## Ga1 In1 Te4 Zn1 (C2)
PET-MAD-S 1.6 (machine-learned potential) results
ΔE$_{mix}$ vs. I$\bar{4}$ ZnIn$_{2}$Te$_{4}$ and I$\bar{4}$ ZnGa$_{2}$Te$_{4}$: 1.210 meV per atom